| Formula | Symmetry | Functional | Volume [Å³ per atom] |
|---|---|---|---|
| rhombohedral Al2PBi | R3m, no. 160 | PBEsol | 25.7 |